DFT results

1. ordered GaTe0.125Se0.625S0.25 in P1, substitutional P impurity at the S site (site 1 of 2), 1 in 4: rVV10 (remark: doubtful: the moment doesn't fit the electron count, so bands are partly filled on this k-mesh) total spin moment m_s of the cell 0.548 Bohr magnetons, maximum site-projected spin moment 0.062 Bohr magnetons
2. Ca4BiTe2I in I4/mmm, Sn substituting for Bi, 1 in 4: DFT-r2SCAN total spin moment m_s of the cell 1 Bohr magnetons, maximum site-projected spin moment 0.367 Bohr magnetons
3. PbBrI in Pnma, In substituting for Pb, 1 in 8: r2SCAN+rVV10 total spin moment m_s of the cell 1 Bohr magnetons, maximum site-projected spin moment 0.327 Bohr magnetons
4. Pt3SeS5, substitutional Sb impurity at the Pt site (next to 6 S) in a sheet, 1 in 9: DFT-PBEsol total spin moment m_s of the cell 1 Bohr magnetons, maximum site-projected spin moment 0.099 Bohr magnetons
5. beta-ZnP2 in P21/c, substitutional B impurity at the P site (site 4 of 4), 1 in 16: DFT-PBEsol (remark: doubtful) total spin moment m_s of the cell 0.274 Bohr magnetons, maximum site-projected spin moment 0.041 Bohr magnetons
6. Zn3Mg4O7 in I4/mmm, substitutional Ag impurity at the Zn site (site 2 of 2), 6.67% Ag: DFT-PBEsol (remark: doubtful: the moment doesn't fit the electron count, so bands are partly filled on this k-mesh) total spin moment m_s of the cell 0.778 Bohr magnetons, maximum site-projected spin moment 0.291 Bohr magnetons
7. PtK2Br4 in P4/mmm, substitutional Se impurity at the Br site, 1 in 16: DFT-r2SCAN total spin moment m_s of the cell 1 Bohr magnetons
8. Zn4CsP2As in P4/mmm, neutral As vacancy defect, 32-atom cell: MS0 (remark: doubtful: the moment doesn't fit the electron count, so bands are partly filled on this k-mesh) total spin moment m_s of the cell 0.829 Bohr magnetons, maximum site-projected spin moment 0.030 Bohr magnetons
9. wurtzite-derived MgGeN2, substitutional Ni impurity at the Ge site, 1 in 8: DFT-r2SCAN total spin moment m_s of the cell 4 Bohr magnetons, maximum site-projected spin moment 1.868 Bohr magnetons
10. ordered Cd0.5Zn0.5Se0.5Te0.5 in I212121, substitutional Bi impurity at the Se site (site 2 of 2), 1 in 8: DFT-r2SCAN (remark: doubtful) total spin moment m_s of the cell 0.333 Bohr magnetons, maximum site-projected spin moment 0.080 Bohr magnetons
11. SrLiP in P4/nmm, neutral Sr vacancy defect, 24-atom cell: DFT-r2SCAN (remark: doubtful: the moment doesn't fit the electron count, so bands are partly filled on this k-mesh) total spin moment m_s of the cell 0.670 Bohr magnetons, maximum site-projected spin moment 0.162 Bohr magnetons
12. MnAs2F12, neutral F vacancy (site 2 of 6) in a sheet, 45-atom cell: DFT-r2SCAN total spin moment m_s of the cell 14 Bohr magnetons, maximum site-projected spin moment 4.601 Bohr magnetons
13. LiK2BO3 in C2, neutral interstitial H atom, 28-atom cell: optB86b-vdW total spin moment m_s of the cell 1 Bohr magnetons, maximum site-projected spin moment 0.126 Bohr magnetons
14. ZnMnIn2F6 in Fm-3m, substitutional Sb impurity at the Mn site, 1 in 4: DFT-r2SCAN (remark: doubtful: the moment doesn't fit the electron count, so bands are partly filled on this k-mesh) total spin moment m_s of the cell 14.59 Bohr magnetons, maximum site-projected spin moment 4.429 Bohr magnetons
15. InNaSe2 in R-3m, substitutional Hg impurity at the In site, 1 in 7: DFT-PBEsol (remark: doubtful: the moment doesn't fit the electron count, so bands are partly filled on this k-mesh) total spin moment m_s of the cell 0.853 Bohr magnetons, maximum site-projected spin moment 0.063 Bohr magnetons
16. wurtzite MgTe, substitutional Ru impurity at the Mg site, 1 in 18: DFT-PBEsol total spin moment m_s of the cell 2 Bohr magnetons, maximum site-projected spin moment 1.185 Bohr magnetons
17. CmO2 in Fm-3m, substitutional Ta impurity at the Cm site, 1 in 8: PBEsol+U+SOC total spin moment m_s of the cell 40.7 Bohr magnetons, maximum site-projected spin moment 6.322 Bohr magnetons, largest magnitude of the atomic orbital moment μ_L 0.302 Bohr magnetons
18. high-pressure clinoenstatite (MgSiO3), substitutional Sb impurity at the Si site, 25% Sb: WC total spin moment m_s of the cell 0.989 Bohr magnetons, maximum site-projected spin moment 0.271 Bohr magnetons
19. rutile GeO2, substitutional Rh impurity at the Ge site, 1 in 16: DFT-PBEsol total spin moment m_s of the cell 1 Bohr magnetons, maximum site-projected spin moment 0.497 Bohr magnetons
20. ordered Cd0.25Zn0.75O in R-3m, substitutional Al impurity at the Zn site (site 2 of 2), 16.7% Al: PBEsol+D3 (remark: doubtful) total spin moment m_s of the cell 0.108 Bohr magnetons, maximum site-projected spin moment 0.058 Bohr magnetons
21. ordered AlAs0.5Sb0.5 in P3m1, neutral Sb vacancy defect (site 1 of 2), 32-atom cell: DFT-PBEsol (remark: doubtful) total spin moment m_s of the cell 0.445 Bohr magnetons, maximum site-projected spin moment 0.057 Bohr magnetons
22. IrCs3O4 in I4/mmm, substitutional Cl impurity at the O site, 1 in 16: r2SCAN+D3(BJ)-ATM total spin moment m_s of the cell 7 Bohr magnetons, maximum site-projected spin moment 0.789 Bohr magnetons
23. TlYP2Se6 in P21, substitutional Cl impurity at the Se site (site 6 of 6), 4.17% Cl: MGGAC total spin moment m_s of the cell 1.006 Bohr magnetons, maximum site-projected spin moment 0.185 Bohr magnetons
24. thortveitite-type In2Si2O7, substitutional Pt impurity at the In site, 1 in 6: r2SCAN+D3(BJ)-ATM total spin moment m_s of the cell 1 Bohr magnetons, maximum site-projected spin moment 0.602 Bohr magnetons
25. AlCoMn2 in F-43m, substitutional Hg impurity at the Al site, 1 in 8: DFT-HSE06 (remark: doubtful: the run may have ended in a false, metastable or unconverged electronic or spin state) total spin moment m_s of the cell 65 Bohr magnetons, maximum site-projected spin moment 3.778 Bohr magnetons
26. CuI in P-3m1, substitutional S impurity at the I site, 1 in 18: B3LYP total spin moment m_s of the cell 1 Bohr magnetons, maximum site-projected spin moment 0.155 Bohr magnetons
27. W2LaRbO8 in C2/m, substitutional Cl impurity at the O site (site 4 of 5), 1 in 16: mTASK total spin moment m_s of the cell 0.999 Bohr magnetons
28. Pb6S5Se in P-3m1, substitutional N impurity at the S site (site 2 of 3), 1 in 15: DFT-r2SCAN (remark: doubtful: the moment doesn't fit the electron count, so bands are partly filled on this k-mesh) total spin moment m_s of the cell 0.763 Bohr magnetons, maximum site-projected spin moment 0.112 Bohr magnetons
29. BaLa2S4 in I-42d, Rb substituting for Ba, 1 in 4: DFT-r2SCAN total spin moment m_s of the cell 0.951 Bohr magnetons, maximum site-projected spin moment 0.086 Bohr magnetons
30. Ni5Ba6O15 in R32, substitutional Co impurity at the Ni site (site 3 of 3), 1 in 5: DFT-r2SCAN total spin moment m_s of the cell 3.002 Bohr magnetons, maximum site-projected spin moment 1.754 Bohr magnetons
31. VNa3O3S in R3c, substitutional Cl impurity at the S site, 1 in 4: HLE17 total spin moment m_s of the cell 0.997 Bohr magnetons, maximum site-projected spin moment 1.023 Bohr magnetons
32. TiSrP2O8 in C2/c, substitutional Cl impurity at the O site (site 4 of 4), 6.25% Cl: EV93 total spin moment m_s of the cell 1 Bohr magnetons, maximum site-projected spin moment 0.717 Bohr magnetons